compound	space group	system	functional	result
MgYPd5P2	P4/mmm	-	mBEEF	density of states within about 0.4 eV of the Fermi energy 0.247 states/eV per atom
MoTiCN	P6_3mc	neutral N vacancy, 32-site supercell	r2SCAN-L	density of states within about 0.4 eV of the Fermi energy 0.434 states/eV per atom; spin polarization around the Fermi energy 9.46 %; total magnetization of the cell 7.875 Bohr magnetons; highest spin moment of any atom 0.593 Bohr magnetons